DFT results

r2SCAN run on Mg₆Ag₂Ga (P-3m1, #164), neutral missing magnesium atom (next to 4 Ag and 10 Mg), 36-atom cell, from the pure elements (remark: doubtful) finished: defect formation energy = 0.25 eV
PBEsol+DMFT run on VSn₂Se₆ (P-31m, #162), two-dimensional crystal, 1 layer finished: calculated band gap = 0.00 eV
r2SCAN run on Mg2Sc2Ag3 (R-3m), (0001) surface, 7.1 Å film (remark: doubtful) finished: E_vac − EF = 3.72 eV
r2SCAN run on BaCaPb (P4/nmm) finished: ΔHf = -0.78 eV/atom